Calculated properties

The (010) surface of Cd2HgTe3 (space group Pmn21) (13.8 Å film) was studied in HSE06, where its surface formation energy equals 0.12 J/m².
the YRh2Ga2(100) surface (space group P4/nmm, #129) (4.2 Å film) was studied in BEEF-vdW (remark: doubtful: it includes the strain energy of another functional's geometry), where its surface formation energy equals 1.23 J/m².
Within r2SCAN+SOC, the WTi3C4(100) surface (space group I4/mmm, #139) (6.4 Å film) (remark: doubtful: it includes the strain energy of another functional's geometry) is found to have a surface formation energy of 1.60 J/m².
Within PET-MAD-S 1.6 (machine-learned potential), the TiTa2Nb6(001) surface (space group C2/m, #12) (15.1 Å film) is found to have a surface formation energy of 2.72 J/m².
the La2AsSe(001) surface (space group I41/amd, #141) (6.1 Å film) was studied in PET-OMAD-S (machine-learned potential), where its surface formation energy equals 0.53 J/m².
Within PBEsol, the MgCdZn2Te4(11-20) surface (space group R3m, #160) (8.8 Å film) is found to have a surface formation energy of 0.29 J/m².
Within PET-MAD-S 1.6 (machine-learned potential), the InAlPSb(11-20) surface (space group P3m1, #156) (8.5 Å film) is found to have a surface formation energy of 0.54 J/m².
The (100) surface of PdGa3 (space group Cmcm) (6.8 Å film) was studied in optB88-vdW (remark: doubtful: it includes the strain energy of another functional's geometry), where its surface formation energy equals 0.92 J/m².